* SnGe<sub>3</sub> (R-3): BLYP (remark: doubtful: it includes the strain energy of another functional's geometry) heat of formation 0.2 eV/atom
* Zr6AuSn (Pm-3), In substituting for Sn, 1 in 4: vdW-DF-cx (remark: doubtful: it includes the strain energy of another functional's geometry) substitution energy 0.7 eV
* SrCuF<sub>4</sub> (I4/mcm), copper-site chromium (Cr<sub>Cu</sub>), site fraction 1/4: HSE06 computed E<sub>LUMO</sub> − E<sub>HOMO</sub> 2.327 eV, net spin magnetic moment per cell 7 μB, maximum local spin moment 3.706 μB
* pyrite-type SiN<sub>2</sub>, silicon-site ruthenium (Ru<sub>Si</sub>), site fraction 1/16: r2SCAN+rVV10 net spin magnetic moment per cell 2 μB, maximum local spin moment 1.478 μB
* La<sub>2</sub>Ir<sub>3</sub>Ga (R-3m), neutral lanthanum-on-gallium antisite (La<sub>Ga</sub>), vs. pure elements, 24 atoms/cell: PBEsol E<sub>form</sub> 2.2 eV
* Ga<sub>2</sub>SeS (Pm), 2D slab, 1 ML: MACE-MPA-0+D3(BJ) (machine-learned potential) energy of cleavage 0.3 J/m2
* B2NP (Pmn21), (100) surface, 10.0 Å film: HISS electron affinity 3.6 eV
* Ba<sub>2</sub>GaSn<sub>6</sub> (Fm-3m), (110) slab, 7.2 Å thick film: r2SCAN mean distance to the closest neighbouring atom 3.069 Å, slab thickness between the outermost nuclei 6.230 Å, minimum interatomic distance 2.867 Å